LDA on r²SCAN+rVV10 geometries gives a free-standing (001) film of 6 cation layers cut from monoclinic (P21/c) HfO2 (2×1 cell, bare, doped with 2 N for O and 1 O vacancy per 53 Å² cell, dopants in the second cation layer) (remark: not checked against measurements) a solution energy (taking up NH3 and giving off H2O) of 3.263 eV per N and a change on doping in the vacuum-level step (face near the dopants minus far face) of -0.15 eV.